| Crystal | Symmetry | Functional | Computed band gap in the presence of spin-orbit coupling [eV] |
|---|---|---|---|
| orthorhombic PtNi₄La | Cmmm | r2SCAN | 0.00 |
| tetragonal HfSbAs | P4/nmm | r2SCAN | 0.00 |
| monoclinic Ga₂₀Pd₁₁U₄ | C2/m | r2SCAN | 0.00 |
| cubic PuIn₃Cs₄Br₁₂ | Im3̄m | r2SCAN+rVV10 | 0.00 |
| orthorhombic AlAu₃Sr₂ | Pmm2 | r2SCAN | 0.00 |
| tetragonal BiAl₃Pd₁₂ | P4/mmm | r2SCAN | 0.00 |
| monoclinic Pd₃Te₂Se₂ | C2/m | HSE06 | 0.00 |
| VTeSe4 | P-1 | r2SCAN+rVV10 | 0.00 |